Computed values

According to HSE06, Ta4ReSe10 in No. 8 has an average DOS within approximately ±0.4 eV of the Fermi level of 0.308 states/eV per atom.

According to r²SCAN, SrPdAl2 in P21/m has a D_calc of 4.570 g/cm^3, a mean nearest-neighbour (NN) spacing of 2.684 Å, a lattice constant a of 4.255 Å, a unit-cell parameter b of 7.387 Å, a unit-cell parameter c of 6.115 Å and an angle β between the conventional lattice vectors a and c of 110.3 deg.

According to PBEsol, ZrNiGe in No. 62 (+2% strain along the [010] axis, no transverse cell relaxation) has an average DOS within approximately ±0.4 eV of the Fermi level of 0.520 states/eV per atom, an E_strained − E_unstrained of 4.746 meV/atom and a uniaxial stress (tension positive) of 4.948 GPa.

According to r²SCAN, CuGaOS in No. 14 has a lattice constant a of 8.703 Å, a unit-cell parameter b of 5.239 Å, a unit-cell parameter c of 5.901 Å, a D_calc of 4.486 g/cm^3, a mean nearest-neighbour (NN) spacing of 2.044 Å and an angle β between the conventional lattice vectors a and c of 93.61 deg.

At the r²SCAN+D3(BJ) level, W4Se5Te3 in No. 8 (uniaxial strain ε = +1.2% along [010]) shows a computed E_g of 0.98 eV.

At the HSE06 level, In3GaN4 in No. 156 shows a computed minimum direct band gap of 0.959 eV.

According to HSE06, In2SbSe in No. 166 has an average DOS within approximately ±0.2 eV of the Fermi level of 0.298 states/eV per atom and a mean Fermi speed of 9.777 10⁵ m/s.

At the r²SCAN-L level, B4N2PSb in Cm (-2% biaxial strain in the (100) plane) shows an average DOS within approximately ±0.2 eV of the Fermi level of 0.111 states/eV per atom.